compound & space group & case & method & remark & result \\
\hline
CdSn2Se2Te & I4/mmm & - & PET-OMat-S (machine-learned potential) & - & frequency of the lowest Γ-point optical mode (negative values denote imaginary frequencies) -46.64 1/cm \\
Li2PdBr6 & R-3 & - & rev-vdW-DF2 & - & frequency of the lowest Γ-point optical mode (negative values denote imaginary frequencies) 56.91 1/cm \\
Ag2Sb2MnS6 & C2/m & - & PBEsol+DMFT & - & maximum long-time d-shell magnetic moment in the paramagnetic phase 4.455 Bohr magnetons; largest instantaneous d-shell magnetic moment 4.505 Bohr magnetons \\
InBi2S4 & Pbam & - & HSE06 & - & DOS within ~0.4 eV of E_F 0.334 states/eV per atom \\
Np2Rh2Al & P4/mbm & - & r²SCAN & - & volume 20 A^3/atom \\
KLaNbTiO6 & F-43m & - & PBEsol & - & volume 12 A^3/atom \\
Cu2Se3 & Cmcm & biaxially strained by +1.6% in the (010) plane & r2SCAN+rVV10 & - & volume 22 A^3/atom \\
Pt3AgSi6 & R-3m & - & BEEF-vdW & - & enthalpy of formation -0.2 eV atom⁻¹ \\
ZrAuSn & P-6m2 & - & WC & doubtful: it includes the strain energy of another functional's geometry & enthalpy of formation -0.5 eV atom⁻¹ \\
AgAuBi8 & C222 & - & BEEF-vdW & doubtful & reflectance at 589 nm 66.53 %; Im(ñ) at 589 nm 4.260 \\
Hg3BiI3 & Pm & -3% [010] uniaxial strain & r²SCAN & - & reflectance at 589 nm 27.91 %; real part of the complex refractive index at 589 nm 3.045; Im(ñ) at 589 nm 0.731; real part of the complex refractive index at 193 nm 1.689; Im(ñ) at 193 nm 1.510 \\
Zr4RuCo & I422 & - & MS2 & - & volume 19 A^3/atom \\
RhRu6 & R-3m & - & PBEsol & - & enthalpy of formation 0.1 eV atom⁻¹ \\
Ti3B2O & C2/m & - & PBEsol & - & bulk modulus K 208 GPa \\
AlW5 & C2/m & - & PBEsol & - & DOS within ~0.2 eV of E_F 0.526 states/eV per atom; Voigt–Reuss–Hill shear modulus 127.3 GPa; Hill-averaged Young's modulus 330.4 GPa; Poisson's ratio (Hill) 0.298; polycrystalline longitudinal elastic wave velocity v_l 5.118 km/s; polycrystalline shear wave velocity 2.746 km/s \\
ScMn2Ga4 & I4/mmm & - & HSE06 & doubtful & bulk modulus K 70 GPa \\